Compound; Symmetry; Case; expt.; Theory; Remark; Result
dehydrated amorphous SiO₂ surface exposing strained silicon atoms and bearing 1.4 free OH groups per square nanometer; -; "surface O atom (bonded to Si, and to Si of the adsorbate; level with the adsorbate-free surface's top heavy atom) beside reacted SiPh(OMe)3 (split into C8H11O2Si (on O) and CH3O (on Si)), coverage 0.69 per nm²"; -; r2SCAN+rVV10; "one small patch, and a learned potential made the glass; the surface is metastable, as it has a lower form; other products may be lower"; "O–Si bond length 1.60 Å; d(O–Si_ads) 1.63 Å"
bixbyite In₂O₃; -; zinc–vacancy defect pair (Zn_In–V_In), charge -1, spin 1/2, on the In site with 6 O at a mean 2.18 Å and the In site with 6 O at a mean 2.19 Å, about C1 symmetry, nucleus: O with 1 O at 1.31 Å and 1 In at 2.35 Å, 1.31 Å from the atom with the most spin; -; DD-PBE0 on HSE06 geometries; -; "isotropic hyperfine interaction with the oxygen-17 nucleus -41.4 MHz; uniaxial hyperfine constant b of the oxygen-17 nucleus (A∥ = a + 2b) -73.5 MHz; ¹⁷O C_Q -13.8 MHz; atomic spin population (Voronoi partitioning) 0.416 electrons"
single Zn atom on freestanding h-BN monolayer with a 21.8° tilt grain boundary of pentagon-heptagon (5-7) pairs containing N-N bonds; -; where it lands from above; -; r2SCAN+rVV10; -; "Bader charge on the Zn atom 0.04 e; m_Hirshfeld(Zn) 0.00 μ_B; net magnetic moment (spin) 0 μ_B; shortest Zn–N interatomic distance 3.34 Å; shortest Zn–B interatomic distance 3.38 Å"
TaSi2; P6422; (10-11) surface, outer planes as cut: TaSi/Ta/TaSi/Si at depths of 0.0/0.6/1.2/1.7 Å; TaSi2 (P6222): work function = 4.71 eV (298 K); rev-vdW-DF2; not checked against measurements; work function Φ 4.31 eV
SiFN(CH₃)₂* → N(CH₃)₂* + SiF* on Si-terminated NiSi₂(111); -; -; -; RPBE//rev-vdW-DF2; not checked against measurements; Δ_rE for separately adsorbed species 0.18 eV
OZn; -; oxygen-site vacancy (V_O), net spin 1 μB at charge +1 and 0 μB at charge 0; -; HISS; "one charge is never the lowest (negative U); such barriers missed their lab check, and real ones can be far lower"; "Marcus electron-capture barrier, q = +1 0.00 eV; classical activation energy for hole capture at charge 0, from the CC diagram 0.14 eV; Marcus hole-capture barrier, q = 0 0.12 eV"
amorphous In-Ga-Zn oxide (In:Ga:Zn = 5:1:6); -; "Zn atom (neighbours O at 1.95, 1.98 and 2.08 Å; H at 1.75 Å; nearest metal Zn at 2.80 Å; 1.75 Å from the defect) at interstitial H (charge -1; as H on metal; nearest metals Zn at 1.7 Å, Zn at 1.8 Å, Zn at 2.7 Å, Zn at 3.1 Å and Zn at 3.2 Å)"; -; HSE06 ΔSCF on r2SCAN geometries; "not checked against measurements; a learned potential made the glass; usually not the lowest form at this charge; without the cell's charged background, about 0.2 eV higher per unit of positive charge"; ΔBE(Zn 2p) relative to the Zn mean in the defect-free film 0.03 eV
amorphous InGaZnO4 (cooled at 270 K/ps); -; "In atom (bonded to 6 O; to 5 O without the defect; 3.74 Å from the defect) at interstitial H (charge -1; as H on metal; nearest metals Zn at 1.6 Å, In at 1.9 Å, Zn at 2.9 Å, In at 3.1 Å and Ga at 3.2 Å)"; -; r2SCAN meta-GGA; "not checked against measurements; a learned potential made the glass; usually not the lowest form at this charge; without the cell's charged background, about 0.2 eV higher per unit of positive charge; with the core hole its sign may differ"; "initial-state In 1s binding energy relative to the average for indium in the defect-free film -0.10 eV; initial-state In 1s core-level binding energy shift relative to the same atom in the defect-free structure -0.25 eV"
the gas-phase ion-pair formation e⁻ + TaF3Cl → TaF3⁺ + Cl⁻ + e⁻; -; -; -; r2SCAN-D4//ωB97X-D3(BJ); not checked against measurements; thermochemical threshold E_th(0 K) 8.84 eV
Ta(NH2)Cp2 adsorbed on N-terminated ε-TaN(10-11); -; -; -; rev-vdW-DF2; -; "r_max(C–C), adsorbate-internal bonds 1.55 Å; C–H bond length in the adsorbate 1.15 Å; Ta–N bond length in the adsorbate 2.23 Å"
wurtzite CdS; -; phosphorus at the cadmium position (P_Cd); -; r2SCAN+rVV10; -; "Bader charge of the P atom in charge state +3 1.42 e; Bader charge of the P atom in charge state +1 0.83 e"
Ru in place of one Si atom in the top plane of the Si-terminated IrSi(011) surface; -; axes b < a < c; -; rev-vdW-DF2; "this method missed its lab check on pure metals; reference state: a whole plane shifted sideways, so it may depend on the slab's size"; segregation energy E_seg with respect to the same type of site at a depth of 4.5 Å (negative if this site is favoured) -0.16 eV
interstitial O₂ molecule in a-GaZnO with Ga:Zn = 5:1; -; charge -1, as a superoxide ion, with O bonded to Ga at 2.17 Å, Zn at 2.29 Å, and O bonded to Ga at 2.07 Å; -; r2SCAN meta-GGA; a learned potential made the glass; "bond length d(O-O) 1.330 Å; highest harmonic wavenumber of the defect with the host atoms frozen 1161 cm^-1; ⟨q_Bader⟩ of those O atoms -0.42 e"
gaseous chlorodimethylaluminium dimer ([AlMe2Cl]2); -; "C atom (bonded to 3 H and Al; one of 4 alike), isolated molecule"; -; r2SCAN ΔSCF on r2SCAN+rVV10 geometries; its lab check passed, but lacked some of these elements; "C 1s binding energy (referenced to the vacuum level, calibrated to one measured line) 289.53 eV; C 1s BE shift from C with 4 bonded H neighbors in CH₄ vapor -1.31 eV; C 1s binding-energy shift excluding final-state relaxation, relative to C coordinated to 4 H in gaseous CH₄ -0.31 eV; electronic relaxation part of the carbon 1s XPS shift, referenced to C attached to 4 H in CH₄ vapour -1.00 eV"
Ni(111) with adsorbed HCHO; -; -; -; r2SCAN+rVV10//rev-vdW-DF2; the same calculation in rev-vdW-DF2 missed its lab check; "binding energy to the surface (negative if bound) -1.30 eV; energy of formation from CH₄(g), H₂O(g) and H₂(g) 1.31 eV"
second transition state in the aqueous oxidation of the Ge-H bond of Ge(GeH3)F2-H (a cluster model of germanium) by HO2⁻; -; "3 further explicit waters, etchant at 1 mol/L, multistep oxidation; at this point: H-O forms, Ge-H breaks, O-O breaks and H transfer"; -; ωB97M-V/SMD//B3LYP-D4; probably too high, as this functional overestimates saddles with a long O-O bond; "Ge-H Wiberg bond order (bond to the leaving group) 0.54; central Ge atomic charge (IAO) 1.22 e; IAO-derived partial atomic charge on the H being displaced -0.05 e"
bare TiN(100); -; "reaction [C4H9S]* + Mo(cht)(CO)3 → [C4H9S]Mo(cht)(CO)2* + CO (Mo(cht)(CO)3 = tricarbonyl(cycloheptatriene)molybdenum) at a full inhibitor layer of butanethiol (bound by BuSH → C4H9S* + ½ H2; 5.6 per nm²), 1.78 nm² cell, gas at 10 Pa"; -; transition-state theory on optB88-vdW//r2SCAN+rVV10; "not checked against measurements; from a constrained structure, not a true saddle; its electronic state is in doubt; the reference layer relaxed to a lower form; with estimated vibrations"; "Arrhenius activation energy for reaction from the adsorbed state (250 °C) 5.37 eV; log10[k(250 °C)/s⁻¹] for the adsorbed precursor state reacting -40.9"
aqueous conversion of [Cu(CH3S)(H2O)4]⁺ (square pyramidal, doublet, ligand bound by 1 thiol S) to [Cu(CH3S)(H2O)5]⁺ (octahedral, doublet, ligand bound by 1 thiol S); -; "balanced by liquid water; ligand, in any protonation state: methanethiolate"; -; LC-ωPBE-D3(BJ)/SMD//B3LYP-D4 with no outer waters; not checked against measurements; ΔG°(25 °C) 10.8 kJ/mol
elementary step SiH₂F₂* + * → SiHF₂* + H* on tetragonal WSi₂(112) with Si termination; -; -; -; RPBE//rev-vdW-DF2; -; "forward activation barrier from the adsorbed reactant 0.55 eV; saddle-point energy with respect to the gaseous reactant 0.65 eV"
wurtzite-type AlN with magnesium substituted on 33.3% and vanadium on 16.7% of the cation sites; -; stress-free, one quasi-random Al24Mg16V8N48 cell; -; GGA-PBEsol; the gap is narrow, which makes responses unsure; "ε_⊥(0) relative to c at fixed strain 11.95; static dielectric constant along c at fixed strain 15.62"
thermal ALD of RhAl on Al/Rh-terminated RhAl(110) from RhCl3, then AlH3(N(CH3)3); -; doses: 10 Pa for 2 s then 100 Pa for 10 s, with 5 s purges; -; a mean-field microkinetic model on r2SCAN+rVV10//rev-vdW-DF2 (worse than guessing on published processes); "this model missed its lab check; growth from the precursor alone may be false; saturation is unsure, as dense layers rebuild the surface; no growth of RhAl, with solid C favoured; that may be false, as this functional puts deposition too far uphill; not yet steady"; "net Al GPC at 100 °C 0.029 atoms/nm²; net Rh GPC at 100 °C 0.033 atoms/nm²"
gas-phase reaction Al(N(CH3)2)(C2H5)2 → AlH(N(CH3)2)(C2H5) + C2H4; -; -; -; transition-state theory on r2SCAN-D4//PBE0-D3(BJ) with Lindemann falloff; the same calculation in ωB97M-V missed its lab check on main-group rates; log10 k (s⁻¹) at 300 °C in 100 Pa N₂ -0.3
isolated neutral Cs–Pt diatomic system; -; lowest electronic state found, positive if the Pt end is positive; -; scalar-relativistic r2SCAN; -; "electric dipole moment μ(r = 0.9 Å) 0.34 D; electric dipole moment μ(r = 1 Å) -1.20 D; electric dipole moment μ(r = 1.1 Å) -2.47 D; electric dipole moment μ(r = 1.2 Å) -3.11 D; electric dipole moment μ(r = 1.3 Å) -3.35 D; electric dipole moment μ(r = 1.4 Å) -3.50 D"
(001) slab in vacuum with 6 cation layers cleaved from bulk θ-Al₂O₃ (space group C2/m); -; indexed on a 11.8 × 2.9 × 5.6 Å cell, 2×1 cell, with 2 HF taken up on each face per 34 Å² cell; -; r2SCAN on r2SCAN+rVV10 geometries; "not checked against measurements; sensitive to the arrangement of H"; unsigned vacuum potential jump ΔV_vac between opposite faces 0.00 eV